DFT results

We ran r2SCAN on t-ZrO2 (space group P42/nmc) with uncompensated vacancies on 3.12% of the O sublattice (clamped to the polar phase's (111) plane at +2% biaxial strain, in its own lowest orientation, Zr32O62 cell) (remark: not checked against measurements) and found that its intermediate-length cell edge in the pseudocubic setting is 5.125 Å.